DFT results

Formula  Symmetry  Case  Method  Result
Ni5CoFe6  No. 123  (001) plane strained biaxially by +1%  DFT-PBEsol  lattice constant a 3.539 Å; lattice constant c 10.40 Å; density 8.760 g/cm³; mean distance to the nearest neighbour 2.474 Å; shortest distance from Fe to its first shell of neighbours 2.467 Å; longest distance from Fe to its first shell of neighbours 2.503 Å
WNbO5  No. 107  pressure: 20 GPa  DFT-PBEsol  density of states within about 0.2 eV of the Fermi level 0.172 states/eV per atom